Calculated properties

Q: What does RPBE//rev-vdW-DF2 give for the dissociation of adsorbed SiCl₃CH₃ into adsorbed CH₃ and SiCl₃ on Si-terminated ZrSi₂(021) (lattice parameters c < a < b) (remark: not checked against measurements)?
A: The energy change of the surface reaction, each species adsorbed on its own is -0.53 eV.

Task: estimate the r2SCAN+rVV10 result for the reaction Hf(NMe2)4 → C8H23HfN4* + H* (by C-H scission; Hf(NMe2)4 = tetrakis(dimethylamido)hafnium) at a full inhibitor layer of iodoethane (bound by EtI → C2H4* + I* + ½ H2; 2.5 per nm²), less one molecule per cell, on bare Ru(0001) slab (supercell area of 1.57 nm²) (remark: not checked against measurements; no path to this product was searched; the inhibitors move aside, over an unknown barrier).
Answer: reaction energy before product desorption, relative to the separated reactants -1.56 eV

Q: What does RPBE//r2SCAN+rVV10 give for the reaction H* + H* → H2(g) (recombinative desorption) at an adatom and the nearest rest atom (Si-H and Ge-H) on otherwise clean Si(111)-2x2 adatom structure (surface supercell of 1.54 nm²) (remark: not checked against measurements)?
A: The ΔE to the non-interacting products (reaction energy) is 0.88 eV, the reaction energy ΔE before by-product desorption, products adsorbed is 0.91 eV and the energy cost of desorbing the gaseous product from the surface is -0.04 eV.

Task: estimate the HSE06-D3(BJ)//r2SCAN+rVV10 result for the reaction HfI4 → HfI3* + I* on OH-terminated a-WO₃ (4.1 OH/nm²) as a model for tungsten native oxide (supercell area of 1.46 nm²) (remark: not checked against measurements; one patch of a glass that a learned potential made).
Answer: reaction energy before product desorption, relative to the separated reactants -1.46 eV

Task: estimate the RPBE//rev-vdW-DF2 result for CH₃C(O)CH₂O* + O* -> CH₂C(O)CH₂O* + OH* on Cu (111) (remark: not checked against measurements).
Answer: energy change of the surface reaction, each species adsorbed on its own 0.38 eV

Task: estimate the optB88-vdW//rev-vdW-DF2 result for the surface step H₂* + F* → HF* + H* over Al/Rh-terminated RhAl(110) (remark: not checked against measurements).
Answer: energy change of the surface reaction, each species adsorbed on its own 0.69 eV

Task: estimate the RPBE//rev-vdW-DF2 result for the elementary step Mo(NH₂)Br₂* → MoBr₂* + NH₂* on the Mo/N termination of β-Mo₂N(001) (remark: this method puts whole depositions too far uphill).
Answer: energy change of the surface reaction, each species adsorbed on its own -0.14 eV

Q: What does RPBE//rev-vdW-DF2 give for the reaction CH2CH* → C2H2* + H* on Ni/Si-terminated NiSi(111) (remark: not checked against measurements)?
A: The energy change of the surface reaction, each species adsorbed on its own is 0.23 eV.